Task: estimate the HSE06 on r2SCAN+rVV10 geometries result for Hf0.5Zr0.5O2 in the tetragonal P42/nmc phase with 6.25% titanium substitution on the cation sublattice (film constrained in plane to the (111) net of the polar phase, biaxially strained by -2%, own lowest-energy orientation, alloy modeled by one Hf15Zr15Ti2O64 SQS) (remark: the same calculation in r2SCAN+rVV10 missed its lab check; the tetragonal cell is distorted, and is tetragonal only on average).
Answer: energy relative to the polar Pca21 film -15.6 meV per formula unit

Task: estimate the DD-PBE0 + transition-state theory with r2SCAN prefactors result for interstitial H in amorphous In-Ga-Zn oxide (In:Ga:Zn = 1:3:6) (154-atom sample no. 1) (remark: a learned potential made the glass; the activation energy is too high, to judge by measurements).
Answer: log10 of the defect's diffusivity in cm²/s (charge +1, at 100 °C) -17.8, log10 of the defect's diffusivity in cm²/s (charge +1, at 200 °C) -14.3, log10 of the defect's diffusivity in cm²/s (charge +1, at 300 °C) -12.1 and log10 of the defect's diffusivity in cm²/s (charge +1, at 400 °C) -10.5

Q: What does RPBE//rev-vdW-DF2 give for the elementary step CH3CCH* → CH3C* + CH* on RhAl(110) with mixed Al/Rh termination (remark: not checked against measurements)?
A: The reaction energy (each species adsorbed separately) is 1.45 eV.

Task: estimate the LAK on r2SCAN geometries result for a Ga atom (bonded to 4 O; 3.71 Å from the defect) at an O vacancy holding one H (charge +1; as H on metal; the missing O was bonded to 1 In, 1 Ga and 1 Zn; nearest metals Zn at 1.9 Å, Ga at 2.0 Å, In at 2.2 Å, Ga at 2.6 Å and Ga at 2.9 Å) in amorphous InGaZnO4 (remark: such values missed their lab check; a learned potential made the glass).
Answer: quadrupole coupling C_Q of ⁷¹Ga 12.0 MHz

Task: estimate the r2SCAN+rVV10 result for the reaction Si-O + NH3 → Si-NH2 + H-O of one molecule with one Si-O bond in hydrogen-free a-SiOC containing 9 at.% carbon (Si42C10O64 cell) (product state for one representative 1.66 Å bond, attacked Si coordinated to 3 O and 1 C, leaving O coordinated to 2 Si at 129° to that bond) (remark: the glass is a bond-switching model).
Answer: distance from the attacked Si to the leaving O 3.12 Å, distance from the attacked Si to the molecule's N 1.72 Å, distance from the molecule's N to the transferred H 1.48 Å and distance from the leaving O to the transferred H 1.01 Å

Q: What does HSE give for Rh on Zr's site in monoclinic ZrO2 [P21/c] (in its lowest form at each charge) (remark: not checked against measurements)?
A: The transition level above valence band (0/-1) is 1.81 eV, the pressure coefficient of the transition level's height above the valence band (0/-1) is 7 meV/GPa and the pressure coefficient of the transition level's depth below the conduction band (0/-1) is -10 meV/GPa.

Q: What does HSE give for Zr replacing Ge in zinc-blende Ge0.5Si0.5 (chemical potentials referenced to the elemental phases) (remark: a hybrid suits this metal reservoir poorly; not checked against measurements)?
A: The formation energy with Fermi level in mid gap is 2.29 eV, the most stable charge with Fermi level in mid gap is 0.00 e and the formation energy with Fermi level at valence band top (charge 0) is 2.29 eV.

Q: What does r2SCAN-D4//ωB97X-D3(BJ) give for the reactant complex of the gas-phase abstraction IrH(CO)4 + CH3 → Ir(CO)4 + CH4 (doublet) (remark: not checked against measurements; strong spin-orbit coupling is left out)?
A: The enthalpy at 298 K relative to the separated reactants is -0.7 kJ/mol.